Simulation summary

Crystal, Case, Functional, Remark, Quadrupole coupling C_Q of ¹⁷O [MHz], Field-gradient asymmetry η
low-density amorphous InGaZnO₄ (4.75 g/cm³), "O atom (bonded to 2 In and 1 Ga at 1.83 to 2.14 Å), no defects, quench #6", r2SCAN meta-GGA, such values missed their lab check; a learned potential made the glass, 5.52, 0.41